DFT results

Compound	Space group	System	Method	Result	measured
orthorhombic NaFeSnO4 (sodium iron tin oxide)	Pmc21	-	PBE+U	max. atomic spin moment ms 4.300 μ_B	-
ilmenite-type manganese metastannate	R-3	(0001) plane strained biaxially by +3%, remaining dimensions unchanged	HSE	max. atomic spin moment ms 4.591 μ_B	-
orthorhombic Tl2CoVF7 (thallium cobalt vanadium fluoride)	Imma	-	r²SCAN	max. atomic spin moment ms 2.790 μ_B	-
LiNbO3-type TiFeO3	-	(0001) plane strained biaxially by +2.25%, remaining dimensions unchanged	GGA-PBEsol	max. atomic spin moment ms 3.622 μ_B; strain-induced change in total energy 14.45 meV atom⁻¹; avg. in-plane stress (+ = tension) 10.04 GPa	unstrained TiFeO3 (R-3): ordered moment 4 μB (for Fe, approximate, neutron diffraction)